First-principles data

Cs(NH3)2Te in C2/c was studied in r2SCAN+rVV10, where its quadrupole coupling size (N) equals 3.59 MHz, its highest NQR line (N) equals 2.73 MHz, its field gradient Vzz (Te) equals 68.8 ×10²¹ V/m² and its field gradient's asymmetry (Te) equals 0.25.
CrPd5S in P4/mmm, tetragonal was studied in r2SCAN, where its elastic constant (C11) equals 206 GPa, its elastic constant (C12) equals 146 GPa, its elastic constant (C13) equals 123 GPa, its elastic constant (C33) equals 218 GPa, its elastic constant (C44) equals 45.2 GPa and its elastic constant (C66) equals 76.0 GPa.
Within r2SCAN, CaPdCuAl in R3m is found to have a nearest neighbours (Pd–Al) of 2.51 Å, a nearest neighbours (Cu–Al) of 2.53 Å and a nearest neighbours (Ca–Cu) of 2.89 Å.
U2RhSi3 in P6/mmm, hexagonal was studied in r2SCAN, where its resistivity times mean free path along worst axis equals 33.5 ×10⁻¹⁶ Ω m².